Calculations on SiGe4C3 (I-42m) with r2SCAN meta-GGA yield an elastic constant C44 of 145.1 GPa, an energy of mixing from Si5C3 and Ge5C3 in the I-42m structure of 70.29 meV/atom, a Poisson's ratio (Hill average) of 0.181, a Vickers hardness (empirical estimate) of 17.73 GPa, a longitudinal speed of sound in a polycrystal of 7.594 km/s and a transverse speed of sound in a polycrystal of 4.739 km/s.